Computed values

At the harmonic transition-state theory on optB88-vdW//rev-vdW-DF2 level, dissociation of adsorbed Pt(CH<sub>3</sub>) into adsorbed Pt(CH<sub>2</sub>) and an adsorbed H atom on Si-terminated PtSi(011) (axes b < a < c) (remark: the same calculation in rev-vdW-DF2 missed its lab check on barriers; the barrier may be too low, as DFT didn't follow the whole path) shows a log10 of the forward rate constant in s⁻¹ (200 °C) of 3.7, a log10 of the forward rate constant in s⁻¹ (300 °C) of 5.2, a log10 of the forward rate constant in s⁻¹ (400 °C) of 6.2 and a log10 of the backward rate constant in s⁻¹ (300 °C, per site at unit coverages) of 6.4.